Task: estimate the MACE-MPA-0 (machine-learned potential) result for tetragonal CdPtAu6 (I4/mmm).
Answer: shear modulus (Hill average) 24.54 GPa, Young's modulus (Hill average) 69.36 GPa, elastic constant C11 155.5 GPa, elastic constant C12 124.7 GPa, elastic constant C13 121.9 GPa and elastic constant C33 151.7 GPa

Task: estimate the DFT-PBEsol result for α-tungsten monoboride (I4_1/amd) (+1.5% axial strain in the [100] direction).
Answer: reflectance at 589 nm 63.51 %, refractive index at 589 nm 3.683, extinction coefficient at 589 nm 4.295, refractive index at 193 nm 2.191 and extinction coefficient at 193 nm 2.595

Task: estimate the DFT-PBEsol result for SmB5C (P4mm) (-0.5% biaxial strain in the (001) plane).
Answer: computed band gap 0.0 eV

Task: estimate the vdW-DF-cx result for monoclinic Ta3NbO10 (Cm) (+0.8% (001) biaxial strain) (remark: doubtful).
Answer: hole mass (harmonic mean over directions) 2.150 m_e

Task: estimate the BEEF-vdW result for monoclinic C6H8Cl2N2Pd (P2/c) (ε_biax = +2% in the (010) plane, all other strains zero).
Answer: mean electron effective mass 1.83 electron masses

Q: What does GW (G0W0@PBE) give for monoclinic Ge4SSe3 (Pm) (-2% axial strain in the [010] direction)?
A: The computed smallest direct gap is 1.181 eV.

Q: What does GFN1-xTB (tight binding) give for trigonal Ge3Si2C (P3m1) (pressure: 8 GPa)?
A: The density of states within about 0.4 eV of the Fermi level is 0.196 states/eV per atom.

Task: estimate the PET-OMAD-S (machine-learned potential) result for rhombohedral CsCl3 (R-3m).
Answer: volume 47 Å³ per atom